* Sr$_2$NbN$_3$ [C2/c], Si$_{\mathrm{N}}$ (site 3 of 4), 1 in 12: r2SCAN+D3(BJ) cell spin magnetic moment 1 μ_B, maximum local spin moment 0.226 μ_B
* LaCoC2 [Cc], Mn substituting for Co, 1 in 8: r2SCAN+rVV10 (remark: doubtful: the moment doesn't fit the electron count, so bands are partly filled on this k-mesh) cell spin magnetic moment 2.21 μ_B, maximum local spin moment 2.592 μ_B
* hexagonal WO$_3$ [P6/mmm], Pt$_{\mathrm{W}}$, 16.7% Pt: DFT (PBEsol) cell spin magnetic moment 2 μ_B, maximum local spin moment 0.493 μ_B
* Sr2PbO4-type Cd$_2$SnO$_4$, C$_{\mathrm{O}}$ (5-fold site), 1 in 16: r2SCAN+D3(BJ) cell spin magnetic moment 2 μ_B, maximum local spin moment 1.005 μ_B